{"compound": "a-Si3N4 with 4.3 NH2/nm² and 4.3 NH/nm²", "system": "reaction [C2H3O2]* + TiCl4 → Cl* + [C2H3O2]TiCl3 at a full inhibitor layer of acetic acid (bound by AcOH + NH2* → C2H3O2* + NH3; 4.3 per nm²), surface cell area 1.16 nm²", "method": "r2SCAN+rVV10", "remark": "one patch of a glass that a learned potential made; the slab has a lower form", "reacting Ti-O distance at the transition state [Å]": 2.56, "reacting Cl-Si distance at the transition state [Å]": 3.59, "reacting Ti-Cl distance at the transition state [Å]": 2.24, "reacting O-Si distance at the transition state [Å]": 2.03}
{"compound": "bare Ru(0001)", "system": "reaction [C2H3O2]* + TiCl4 → Cl* + [C2H3O2]TiCl3* at a full inhibitor layer of acetic acid (bound by AcOH → C2H3O2* + ½ H2; 7.6 per nm²), 1.57 nm² cell", "method": "r2SCAN+rVV10", "reacting Ti-O distance at the transition state [Å]": 1.86, "reacting Ti-Cl distance at the transition state [Å]": 2.86, "reacting Cl-Ru distance at the transition state [Å]": 3.58}